Computed values

* Rh1 S1 Sb1 [#31]: HSE06 calculated minimum direct band gap 1.519 eV
* Ir1 Ni3 Si4 Zr2 [#115], (001) plane strained biaxially by +1%, remaining dimensions unchanged: rVV10 density of states N(E) averaged over approximately E_F ± 0.2 eV 0.414 states/eV per atom